tetragonal CuGa2Te4 (P-42m), I-on-Te substitution, site fraction 1/16 | PET-OMat-S (machine-learned potential) | substitution energy: -0.4 eV
AuInBi (P3m1), Zn substituting for In (site 1 of 3), 1 in 12 | HSE06 (remark: doubtful: it includes the strain energy of another functional's geometry) | substitution energy: 0.2 eV
monoclinic PdCo3SiGe3 (Cm), In-on-Pd substitution, site fraction 1/4 | r2SCAN+SOC (remark: doubtful: it includes the strain energy of another functional's geometry) | substitution energy: 1.7 eV
HfTiS2Se2 (C2/m), P substituting for S, 1 in 12 | PET-MAD-S 1.6+D3(BJ) (machine-learned potential) | substitution energy: 2.4 eV